Within r²SCAN+rVV10, Bi3LaK4S8 (space group R-3m) is found to have a calculated lowest direct bandgap of 2.08 eV.

Within HSE, W8TaGaSe3S15 (space group P-3m1) is found to have a calculated lowest direct bandgap of 1.58 eV.

ZrSrN2 (space group R-3m) (spin-restricted) was studied in r²SCAN, where its calculated lowest direct bandgap equals 1.13 eV.

MoLi4O5 (space group P-1) was studied in HSE, where its calculated lowest direct bandgap equals 4.23 eV.

La3Sc2AsS6 (space group Cmc21) was studied in HSE, where its calculated lowest direct bandgap equals 1.46 eV and its calculated band gap in the presence of spin-orbit coupling equals 1.32 eV.

Cu2ZnSiTe4 (space group Pna21) was studied in HSE, where its calculated lowest direct bandgap equals 1.64 eV, its calculated band gap in the presence of spin-orbit coupling equals 1.25 eV, its ρ_calc equals 5.62 g/cm3 and its E_compound − E_competing phases equals -12 meV/atom. Measurements on Cu2ZnSiTe4 (stannite, I-42m) find a density of 5.77 g/cm³ (300 K, X-ray). Measurements on Cu2ZnSiTe4 (tetragonal, I-42m) find a band gap of 1.47 eV.

Within HSE, BiOS (space group I4/mmm) is found to have a calculated lowest direct bandgap of 1.77 eV and a calculated band gap in the presence of spin-orbit coupling of 0.93 eV.

Sr2LiAsSe (space group P63/mmc) was studied in HSE, where its calculated lowest direct bandgap equals 2.60 eV and its calculated band gap in the presence of spin-orbit coupling equals 1.94 eV.

Within HSE, Cu2SiSe3 (space group Cmc21) is found to have a calculated lowest direct bandgap of 1.77 eV and a calculated band gap in the presence of spin-orbit coupling of 1.70 eV.

Ga3InSb4 (space group Pmn21) was studied in HSE, where its calculated lowest direct bandgap equals 0.66 eV and its calculated band gap in the presence of spin-orbit coupling equals 0.41 eV. Experiment gives Ga0.75In0.25Sb (alloy, F-43m) a band gap of 0.5 eV (polycrystal, 300 K, electrical and optical).

Ga5SbAs4 (space group I-4) was studied in HSE, where its calculated lowest direct bandgap equals 1.26 eV and its calculated band gap in the presence of spin-orbit coupling equals 1.11 eV.

Within HSE, VAl3O6 (space group R3) is found to have a calculated lowest direct bandgap of 3.41 eV, a ρ_calc of 4.26 g/cm3 and an E_compound − E_competing phases of 28 meV/atom.